1. GaAl3N4 in No. 215: revPBE (remark: without LO-TO splitting) highest-frequency Γ mode without LO–TO splitting 684 cm-1
2. Co5Pt2Cu in No. 156, +1% biaxial strain in the (0001) plane: GGA-PBEsol computed band gap 0.00 eV
3. ScCu2AlO4 in No. 149: GGA-PBE electron effective mass 0.66 m₀
4. HfTi3O8 in No. 21, +4.5% biaxial strain in the (010) plane: MACE-MPA-0+D3(BJ) (machine-learned potential) cell volume per atom 12.6 Å^3/atom
5. CsAgPb2I6 in P4/mmm: GGA-PBEsol heat of formation -0.62 eV/atom
6. Li4Ti2PbSiO10 in P-4m2, on the lattice of Li4Ti2SiGeO10: WC electron effective mass 2.54 m₀
7. SiGe in No. 51, +1% biaxial strain in the (010) plane: GGA-PBEsol computed minimum direct band gap 0.422 eV
8. HfZrC2 in No. 166, +3.6% shear strain between [0001] and [1-100]: MACE-MPA-0 (machine-learned potential) strain energy 10.15 meV per atom, shear component of the stress tensor 6.928 GPa
9. BaLaGaO4 in I4mm, -1.5% uniaxial strain along [001]: HSE06@PBE computed band gap 4.92 eV
10. GeSi3 in P3m1: LDA cell volume per atom 20.4 Å^3/atom
11. KLiBi2O6 in No. 146: GGA-PBEsol electron effective mass 0.98 m₀
12. CdBe4Se5 in No. 119: GGA-PBEsol electron effective mass 0.34 m₀